We ran r²SCAN+rVV10 on a T-phase (P42/nmc) HfO$_2$ (101) film with 5 layers of metal ions and vacuum on both sides (indexed on a 3.6 × 3.6 × 5.2 Å cell, at +3% biaxial strain, bare, held to its symmetry) (remark: this method missed its lab check; keeps its phase only while its symmetry is held) and found that its change from the bulk in the spacing between cation layers 1 and 2 (counted from the surface, mean of both faces) is -1.2 % and its change from the bulk in the spacing between cation layers 2 and 3 (counted from the surface, mean of both faces) is -0.1 %.
When Si_2O≡Si dangling bond near the interface in Si(001)/SiO$_2$/Hf$_{0.5}$Zr$_{0.5}$O$_2$ (0.5 Å into the Si from interface 4, the lower (001) face of Si against SiO2) is calculated with HISS (remark: one site in one model; the same calculation in HSE06 failed its lab check), the effective correlation energy U (charge 0) is 1.09 eV.
We ran rev-vdW-DF2 on r²SCAN+rVV10 geometries on the reaction Si-N + NH3 → Si-NH2 + H-N of one molecule with one Si-N bond in hydrogenated amorphous silicon carbon nitride (SiCN:H) with 39 at.% H (model composition Si$_{36}$N$_{22}$C$_{28}$H$_{54}$) (at one 1.79 Å bond picked for a low product, with the attacked Si bonded to 4 N, and the leaving N to 3 Si at angles of 112° and 127° to the bond) (remark: the same calculation in r2SCAN+rVV10 missed its lab check on reaction energies; the glass is a bond-switching model) and found that its reaction energy (from the free gas and the empty glass, negative if favourable) is -0.92 eV.
When the aqueous cleavage of the Sc-O bond of Sc(OH)F(H2O)-OSc(OH)2(H2O) (a cluster model of Sc2O3) by HF2⁻ (3 further explicit waters, etchant at 1 mol/L, a path on which the metal first binds the new group) is calculated with PBE0-D3(BJ)/SMD//B3LYP-D4 (remark: this method missed its lab check; includes the metal's uptake of water; the metal may hold too few waters; forms with a further bridge, which can be much lower, were left out), the Gibbs energy of the product complex relative to the separated reactants (25 °C) is -86.4 kJ/mol.
We ran HSE06 on the complex formed by C on the Al site and a vacant Al site in α-Al$_2$O$_3$ (R-3c) (charge +3, spin 5/2, about C1 symmetry, nucleus: C with 3 O at 1.28 to 1.29 Å, part of the defect, 6.48 Å from the atom with the most spin) and found that its principal ¹³C hyperfine value (smallest in size) is -0.10 MHz, its principal ¹³C hyperfine value (middle in size) is -0.29 MHz, its principal ¹³C hyperfine value (largest in size) is 0.42 MHz and its core-polarization part of the isotropic ¹³C hyperfine coupling is 0.00 MHz.
When the reaction Hf(NMe2)4 → C8H23HfN4* + H* (by C-H scission; Hf(NMe2)4 = tetrakis(dimethylamido)hafnium) at a full inhibitor layer of methanesulfonic acid (bound by MeSO3H → CH3SO3* + ½ H2; 5.7 per nm²) on Ru(0001) (clean surface) (1.57 nm² cell, gas at 10 Pa) is calculated with transition-state theory on r²SCAN+rVV10 (remark: not checked against measurements; a product has no bond to the surface, and might desorb; an inhibitor lifts off the surface, over an unknown barrier; assumes that the H is carried off; includes a rearrangement of the surface; the inhibitors move aside, over an unknown barrier; with estimated vibrations), the log10 of the net rate per site in s⁻¹, ignoring competing reactions (150 °C) is -7.7, the log10 of the net rate per site in s⁻¹, ignoring competing reactions (250 °C) is -7.5 and the log10 of the net rate per site in s⁻¹, ignoring competing reactions (350 °C) is -7.4.
When the reaction [PtCl3(OH)(H2O)2] + Cl⁻ + H⁺ ⇌ [PtCl4(H2O)2] + H2O in aqueous solution is calculated with PBE0-D3(BJ)/SMD//B3LYP-D4 with 12 explicit outer waters (remark: not checked against measurements, and ωB97M-V/SMD's mean absolute error on binding constants is 1.8 log units), the log10 of the equilibrium constant at 25 °C is 2.9.
We ran r²SCAN with semicore states on an O atom (bonded to 1 In, 1 Ga and 1 Zn at 1.83 to 2.12 Å) in low-density non-crystalline InGaZnO$_4$ (mass density 5.53 g/cm³) (defect-free, quenched sample 8) (remark: such values missed their lab check; a learned potential made the glass) and found that its quadrupole coupling C_Q of ¹⁷O is 5.66 MHz.
When the gas-phase dissociation InMe(NHMe) → InMe + NHMe is calculated with PBE0-D3(BJ)//ωB97X-D3(BJ) (remark: not checked against measurements), the bond dissociation energy at 0 K is 1.28 eV.
We ran ωB97M-V//ωB97X-D3(BJ) on gaseous Ni(MeCp)H⁺ (cation of: hydrido(methylcyclopentadienyl)nickel) and found that its ground-state spin multiplicity is 2.
When the surface reaction MoBr$_4$_ads + H_ads → MoBr$_3$_ads + HBr_ads on Si-terminated tetragonal MoSi$_2$(112) is calculated with rev-vdW-DF2 (remark: this method missed its lab check; only an estimate, as no saddle converged; further bonds break past the saddle), the activation barrier from the separately adsorbed reactants is 1.37 eV.
We ran scalar-relativistic r²SCAN on the Mn–Fe pair (neutral atoms, isolated) (lowest electronic state found, relative to the separate atoms) (remark: not checked against measurements) and found that its interaction energy (1.1 Å apart) is 30.03 eV, its interaction energy (1.2 Å apart) is 16.36 eV, its interaction energy (1.3 Å apart) is 8.982 eV, its interaction energy (1.4 Å apart) is 5.158 eV, its interaction energy (1.5 Å apart) is 2.990 eV and its interaction energy (1.6 Å apart) is 1.956 eV.